Computed values

a 3-layer stack of InSe in AbbA CaaC AbbA stacking, sites lettered from the bottom, anions in capitals by rev-vdW-DF2 with spin-orbit coupling (remark: not checked against measurements) → valence band maximum relative to the vacuum above (at 0.15 of the way from Γ to K) -5.675 eV, share of the valence band maximum on layer 1 from the bottom 26 %, share of the valence band maximum on layer 2 from the bottom 47 %, share of the valence band maximum on layer 3 from the bottom 26 %, conduction band minimum relative to the vacuum above (at Γ) -4.970 eV, share of the conduction band minimum on layer 1 from the bottom 33 %
amorphous mixed oxide of indium, gallium and zinc in the atomic proportions 5:1:6, Zn atom (bonded to 4 O; 2.85 Å from the defect) at an O vacancy holding one H (charge +1; as H on metal; the missing O was bonded to 1 In, 1 Ga and 1 Zn; nearest metals Ga at 1.8 Å, In at 2.0 Å, Zn at 2.8 Å, In at 3.4 Å and Zn at 3.7 Å) by r²SCAN (remark: not checked against measurements; a learned potential made the glass; without the cell's charged background, about 0.2 eV higher per unit of positive charge; with the core hole its sign may differ) → initial-state Zn 1s binding-energy shift (relative to its element's mean in the defect-free film) -0.01 eV, initial-state Zn 1s binding-energy shift (relative to the same atom without the defect) -0.15 eV
β-carborundum, Zn replacing C (Zn_C), q = +1, spin state 2S = 3 by HSE (remark: its small supercell probably lowers the symmetry; from a small supercell, whose images affect the defect strongly) → distance from Zn to Si (the 4 nearest Si) 2.20 Å, stretching force constant between Zn and Si (the 4 nearest Si) 11.3 eV/Å²
bare Mo(110), C atom (bonded to 3 H and C) of intact adsorbed acetylacetone (enol), coverage 0.89 per nm² by RPBE ΔSCF on r²SCAN+rVV10 geometries (remark: its lab check passed, but had no case like this) → core-level C 1s binding energy (from the Fermi level, calibrated to one measured line) 285.00 eV
SiH3N(CH3)2* dissociation to SiH2N(CH3)2* + H* over Si-terminated TiSi(210) (lattice constants b < c < a) by RPBE//rev-vdW-DF2 → activation barrier from the adsorbed reactant 0.08 eV, energy of the transition state relative to the gas-phase reactant -0.33 eV
Ga,F-codoped t-ZrO2 (P42/nmc) with 12.5% Ga on the cation sublattice and 6.25% F on the anion sublattice, cell and ions relaxed to zero stress, single Zr28Ga4O60F4 SQS cell by LDA (remark: not checked against measurements; the tetragonal cell is distorted, and is tetragonal only on average) → mean optical permittivity 5.24
amorphous mixed oxide of indium, gallium and zinc in the atomic proportions 2:1:1, H atom (of a hydroxyl; nearest O at 0.970 and 2.39 Å; its O has In at 2.20 Å (which has 5 O), In at 2.27 Å (6 O), In at 2.42 Å (6 O)) at interstitial H (charge +1; as a hydroxyl; nearest metals In at 2.6 Å, In at 2.7 Å, In at 2.7 Å, Zn at 2.8 Å and Ga at 3.2 Å) by r²SCAN (remark: such values missed their lab check, which had only other elements; a learned potential made the glass) → quadrupole coupling C_Q of ²H 0.292 MHz, field-gradient asymmetry η 0.04
a-Al2O3 with OH coverage of 7.2 nm⁻², surface O atom (bonded to H and Al, and to Si of the adsorbate; 0.1 Å below the adsorbate-free surface's top heavy atom) beside intact adsorbed SiCl2, coverage = 0.90/nm2 by HSE06 ΔSCF on r²SCAN+rVV10 geometries (remark: its lab check passed, but had no case like this; one small patch, and a learned potential made the glass; the surface is metastable, as it has a lower form; at best metastable, as a reacted form is lower; a bond of the surface opens) → core-level O 1s binding energy (from the vacuum level of the adsorbate-free surface, calibrated to one measured line) 538.26 eV, core-level O 1s binding-energy shift (relative to the substrate's own line) 2.27 eV
hydroxylated monoclinic ZrO2(-111), with 4.5 bridging OH per nm², surface Zr atom (bonded to 6 O, and to N of the adsorbate; 1.5 Å below the adsorbate-free surface's top heavy atom; one of 2 alike) beside the adsorbed product of the step O-H* + Hf(NEtMe)4 → O-Hf(NEtMe)3* + HNEtMe, coverage 0.75 per nm² by HSE06 ΔSCF on r²SCAN+rVV10 geometries (remark: its lab check passed, but had no case like this; the product may have lower forms; less sure for a transition metal in a compound) → core-level Zr 3d5/2 binding-energy shift (relative to the substrate's own line) 0.00 eV
Si(100)-(2×1) slab fully H-capped at the dimers, one H per dimer atom, etch step (*Si)2(*SiH)SiH + HF(g) → (*Si)2(*SiH)SiF + H2(g) (HF replacing H), lateral cell area of 1.18 nm² by transition-state theory on RPBE//r²SCAN+rVV10 (remark: r2SCAN+rVV10 missed its lab check on barriers) → log10 of the rate of crossing the barrier in s⁻¹ (from the gas at 1 Torr, per free site, 25 °C) -19.1, log10 of the rate of crossing the barrier in s⁻¹ (from the gas at 1 Torr, per free site, 250 °C) -9.5, log10 of the rate of crossing the barrier in s⁻¹ (from the gas at 1 Torr, per free site, 600 °C) -4.3
amorphous InGaZnO4, O atom (bonded to 3 In and 1 Zn; 3.19 Å from the defect) at an O vacancy holding one H (charge +1; as H on metal; the missing O was bonded to 2 Ga and 1 Zn; nearest metals Ga at 1.8 Å, Zn at 1.8 Å, Ga at 2.9 Å, Zn at 3.8 Å and Ga at 3.9 Å) by LAK on r²SCAN geometries (remark: such values missed their lab check; a learned potential made the glass) → quadrupole coupling C_Q of ¹⁷O 1.48 MHz
rearranged form of amorphous SiO2 with F, one impact of a neutral 25 eV Ar atom, incident along the normal, on a line that passes 0.81 Å from F at the top and 1.47 Å from Si 1.3 Å below the top, slab at 0 K, at the moment of the greatest force on the projectile by RPBE on r²SCAN geometries (remark: not checked against measurements; one trajectory, not a mean; a learned potential made the glass) → potential energy (relative to the slab at rest and the projectile far away) 8.40 eV